* cleavage of the Si–O bond in the borosilicate glass model cluster SiF3–OB(OH)2 by aqueous HF in the presence of H3O⁺, 1 M pre-complexed etchant, +3 explicit H2O, associative route: ωB97M-V/C-PCM//B3LYP-D4 (remark: this method missed its lab check; the change with temperature is unreliable) log10 of the Eyring rate per bond in s⁻¹ (80 °C, 1 mol/L of preassociated etchant) 1.1